We ran ωB97X-D3(BJ) on RhCl(PF3)2 + AlH3 → RhH(PF3)2 + AlH2Cl (gas-phase ligand exchange) and found that its reaction entropy at 298 K and 1 bar is 18.8 J/(mol K) and its zero-point contribution to the reaction enthalpy is 3.3 kJ/mol.